Task: estimate the GGA-PBEsol result for CuAl4 in #166.
Answer: N(E) within ~0.2 eV of EF 0.388 states/eV per atom